Calculated properties

Within r2SCAN shifted to the HSE06 gap, CaTcO₄Br (C2/m, monoclinic) is found to have a refractive index at long wavelengths of 1.85, an electronic permittivity of 3.43, a refractive index at 589 nm of 1.94, a birefringence at long wavelengths of 0.006, a birefringence at 589 nm of 0.033 and a Abbe number of 8.9.

Within DFT-r2SCAN, LaFe₁₂B₆ (R3̄m, rhombohedral) is found to have a magnetic moment of 1.36 μB/atom.

Sr2Zn4InGa3 (P-4m2) was studied in DFT-r2SCAN, where its plasma frequency equals 5.76 eV, its rms Fermi velocity equals 8.89 ×10⁵ m/s, its resistivity times mean free path equals 13.6 ×10⁻¹⁶ Ω m², its lowest plasma frequency equals 5.39 eV, its highest plasma frequency equals 5.94 eV and its resistivity times mean free path along best axis equals 12.6 ×10⁻¹⁶ Ω m².

Sc6SnS4 (Cmcm) was studied in DFT-r2SCAN, where its resistivity times mean free path along worst axis equals 40.6 ×10⁻¹⁶ Ω m².